Computed values

r2SCAN predicts that Au1 Nb2 Ta3 [P4/mmm] has an enthalpy of formation of -0.03 eV atom⁻¹.

PBEsol gives K2CeCuAgS4 [Cm] an enthalpy of formation of -1.16 eV atom⁻¹.

HSE06 gives MgHf3N [Cmcm] (remark: doubtful: it includes the strain energy of another functional's geometry) an enthalpy of formation of -0.70 eV atom⁻¹.

r2SCAN+SOC gives Ba2 Bi2 S1 Y2 [I4/mmm] (remark: doubtful: it includes the strain energy of another functional's geometry) an enthalpy of formation of -1.38 eV atom⁻¹.

rev-vdW-DF2 gives TiNb3C3 [R3m] (remark: doubtful: it includes the strain energy of another functional's geometry) an enthalpy of formation of -0.64 eV atom⁻¹.

PBEsol predicts that Ag3 Ga1 Pd4 [I4/mmm] has an enthalpy of formation of -0.25 eV atom⁻¹.

SevenNet-0 (machine-learned potential) gives As2 Ba1 Ir1 Mn1 [I-4m2] (remark: not the ground state) an enthalpy of formation of -0.63 eV atom⁻¹.

HSE06 gives Sc3 Se2 Si1 [C2/c] (remark: doubtful: it includes the strain energy of another functional's geometry) an enthalpy of formation of -1.54 eV atom⁻¹.